DFT results

At the HISS level, a Ge-for-O substitution (2-fold site) in palmierite-type Ba₃Nb₂O₈ (1 in 32) shows a calculated widest gap near the Fermi level of 2.296 eV, a calculated gap between filled and empty levels of 2.296 eV, a net spin moment of the cell of 2 μB and a largest spin moment on one atom of 0.653 μB. At the MACE-MPA-0 (machine-learned potential) level, the strontium silicide Sr₅Si₄ in C2/m (remark: without LO-TO splitting) shows a top optical phonon of 291 cm⁻¹. At the HSE12 level, a (0 1 0)-oriented surface of thallium tantalum selenide TlTaSe₃ in Pnma (3.6 Å film) shows a calculated smallest direct gap of 2.025 eV. At the PET-OMat-S (machine-learned potential) level, HfTiIrAl₈ intermetallic in I4/mmm shows a shear modulus (Hill average) of 63.97 GPa, a Young's modulus (Hill average) of 162.3 GPa, a highest zone-centre vibration of the computed cell of 434.8 cm⁻¹, an energy of mixing from Hf2IrAl8 and Ti2IrAl8 in the P4/mmm structure of 1.772 meV/atom, a Poisson's ratio (Hill average) of 0.269 and a longitudinal speed of sound in a polycrystal of 5.944 km/s. According to LDA+SOC, a neutral W vacancy in ZrTa2WC4 in I-4m2 (32-atom cell) has a density of states within about 0.4 eV of the Fermi level of 0.316 states/eV per atom. According to rev-vdW-DF2, a neutral Pd vacancy defect (10-fold site) in palladium tin phosphide Pd₆Sn₂P in P31m (27-atom cell, from the pure elements) (remark: doubtful: it includes the strain energy of another functional's geometry) has a defect formation energy of 0.81 eV. According to r2SCAN, a neutral O vacancy defect (site 1 of 2) in magnesium cobalt tungsten oxide Mg₂CoWO₆ in R3 (40-atom cell, from the pure elements) has a defect formation energy of 6.17 eV. According to r2SCAN+D3(BJ), BiIn₃Sb₂Te₉ in P1 has a lattice constant a of 4.280 Å, a lattice constant b of 10.58 Å and a lattice constant c of 11.30 Å.